crystal & case & method & remark & result \\
\hline
hydrogen-passivated Si(100)-2×1 surface with one hydrogen atom on each dimer atom & etch step (*Si)2(*SiH)Si(CH3) + H2O(g) → (*Si)2Si(CH3)(OH) + *SiH2 (H2O breaking the Si-Si dimer bond), 1.18 nm² slab model & RPBE//r2SCAN+rVV10 & r2SCAN+rVV10 missed its lab check on barriers & activation barrier (from the adsorbed state) 1.80 eV; transition-state energy (relative to the separated reactants) 1.86 eV; reverse barrier 1.85 eV; overall barrier (largest rise from any state to a later one) 1.86 eV \\
amorphous SiO$_{2}$ with 4.1 OH/nm² & reaction O-H* + Si(nPr)(OMe)3 → O-Si(nPr)(OMe)2* + MeOH (first ligand exchange), lateral cell area of 1.45 nm² & rev-vdW-DF2//r2SCAN+rVV10 & r2SCAN+rVV10 missed its lab check on barriers; one patch of a glass that a learned potential made & activation barrier (from the adsorbed state) 1.41 eV; transition-state energy (relative to the separated reactants) 0.05 eV; reverse barrier (from the adsorbed products) 1.37 eV; overall barrier (largest rise from any state to a later one, desorption included) 1.41 eV \\
amorphous HfO$_{2}$ with 6.7 OH/nm² & reaction O-H* + Hf(OtBu)4 → O-Hf(OtBu)3* + tBuOH (Hf(OtBu)4 = tetrakis(tert-butoxo)hafnium) at a full inhibitor layer of acetic acid (bound by AcOH + OH* → C2H3O2* + H2O; 6.7 per nm²), less one molecule per cell,, slab cell with a surface area of 1.19 nm² & ωB97M-V//r2SCAN+rVV10 & not checked against measurements; a higher saddle may lie on the way; a surface atom is drawn up, over an unknown barrier; an unconfirmed saddle; crowded by its periodic images; one patch of a glass that a learned potential made & activation barrier (from the adsorbed state) 1.13 eV \\
β-phase Si$_{3}$N$_{4}$ (0001) surface functionalized with OH at 6.0 groups/nm² and NH at 6.0 groups/nm² & etch step (*N)2(*NH)SiF + HF(g) + HF(g) → (*N)(*NH)SiF2 + *NH + HF(g) (HF breaking the Si-N back bond (to *N), with a second HF as the proton's relay), 1.50 nm² slab model & HSE06-D3(BJ)//r2SCAN+rVV10 with a ωB97M-V cluster correction & r2SCAN+rVV10 missed its lab check on barriers; the surface is metastable, as it has a lower form & activation barrier (from the adsorbed state) 1.15 eV; transition-state energy (relative to the separated reactants) 0.31 eV; reverse barrier (from the adsorbed products) 0.56 eV \\
amorphous Al2O3 with 7.2 F per nm² & etch step *AlF2 + HCl(g) → *AlF2-Cl + H (on 1 O) (HCl splitting its H-Cl bond), at a site with one Al that starts bonded to F at 1.65, F at 1.72, O at 1.79 and O at 1.82 Å, 1.11 nm² cell & rev-vdW-DF2//r2SCAN+rVV10 & not checked against measurements; one patch of a glass that a learned potential made; one site of one small amorphous model; the surface is metastable, as it has a lower form & activation barrier (from the adsorbed state) 0.84 eV; transition-state energy (relative to the separated reactants) 0.21 eV; reverse barrier 0.32 eV \\
chlorine-passivated Si$_{0.5}$Ge$_{0.5}$(100)-2×1 surface with a single Cl bonded to every dimer atom & etch step (*Ge)2SiCl2 + HCl(g) → (*Ge)SiCl3 + *GeH (HCl breaking the Si-Ge back bond; once the site has reacted with 1 HCl), Si site, starting coordination 2 Cl (2.05, 2.07 Å) + 2 Ge (2.40, 2.41 Å), rupture of the 2.41 Å bond, lateral cell area 1.22 nm² & HSE06-D3(BJ)//r2SCAN+rVV10 with a ωB97M-V cluster correction & r2SCAN+rVV10 missed its lab check on barriers; includes the strain of a crowded layer; one random arrangement of the alloy & activation barrier (from the adsorbed state) 1.98 eV; transition-state energy (relative to the separated reactants) 1.81 eV; overall barrier (largest rise from any state to a later one) 1.98 eV \\